Task: estimate the r²SCAN+rVV10 result for AlEt3 adsorbed on Si0.5Ge0.5(100)-(2×1), with one Cl on each dimer atom (coverage 0.82 per nm², intact) (remark: one random arrangement of the alloy; at best metastable, as a reacted form is lower in r2SCAN+rVV10).
Answer: Bader net charge on the adsorbed molecule or its fragments 0.02 e and adsorption-induced vacuum level shift 0.22 eV

Task: estimate the rev-vdW-DF2 result for CO2 adsorbed on the Ru/Si-terminated (110) facet of RuSi with CsCl-type structure at an O precoverage of 12.3 per nm² (0.97 nm² cell) (remark: the surface itself rearranges; the layer has a lower arrangement that the search missed; the search may have missed a lower arrangement of the layer; may include a further rebuilding of the surface).
Answer: net adsorbate charge (Bader partitioning of the electron density) -0.01 e, adsorbate-induced work function change -0.02 eV and highest harmonic wavenumber of the adsorbate 2338 cm^-1

Q: What does r²SCAN+rVV10 give for Hf(NEtMe)4 adsorbed on Ge(100)-(2×1), with one OH and one H on each dimer, and every OH on the same side of the row (coverage 0.39 per nm², intact) (remark: at best metastable, as a reacted form is lower in r2SCAN+rVV10)?
A: The Bader net charge on the adsorbed molecule or its fragments is 0.05 e and the adsorption-induced vacuum level shift is 0.08 eV.

Task: estimate the rev-vdW-DF2 result for MoCp2 adsorbed on Si-terminated Mo5Si3(110).
Answer: net adsorbate charge (Bader partitioning of the electron density) -0.10 e, work function change upon adsorption at one adsorbate per 1.68 nm² -1.09 eV and highest harmonic wavenumber of the adsorbate 3148 cm^-1

Task: estimate the rev-vdW-DF2 result for atomic F adsorbed on Si-terminated tetragonal WSi2(112) precovered with 12.1 F per nm² (1.24 nm² cell) (remark: the surface itself rearranges; the layer has a lower arrangement that the search missed; the search may have missed a lower arrangement of the layer; may include a further rebuilding of the surface).
Answer: net adsorbate charge (Bader partitioning of the electron density) -0.83 e, adsorbate-induced work function change 0.16 eV and highest harmonic wavenumber of the adsorbate 654 cm^-1

Q: What does rev-vdW-DF2 give for AlCl adsorbed on AlCl-covered Rh(111) (initial coverage 9.9 per nm²) (1.01 nm² cell) (remark: the layer rearranges into a higher form than its reference, and a lower one may exist)?
A: The net adsorbate charge (Bader partitioning of the electron density) is 1.18 e, the adsorbate-induced work function change is 0.25 eV and the highest harmonic wavenumber of the adsorbate is 530 cm^-1.

Task: estimate the rev-vdW-DF2 result for Ru(C2H5)Cl(CO)3 adsorbed on Al/Ru-terminated RuAl(110) (remark: a ligand is bound by another atom than usual).
Answer: net adsorbate charge (Bader partitioning of the electron density) -2.37 e, work function change upon adsorption at one adsorbate per 1.77 nm² 0.19 eV and highest harmonic wavenumber of the adsorbate 3035 cm^-1

Task: estimate the rev-vdW-DF2 result for H2 adsorbed on Al-terminated Al3Ta(110) precovered with 21.5 H per nm² (1.4 nm² cell) (remark: the layer is metastable).
Answer: net adsorbate charge (Bader partitioning of the electron density) 0.00 e, adsorbate-induced work function change -0.01 eV and highest harmonic wavenumber of the adsorbate 4260 cm^-1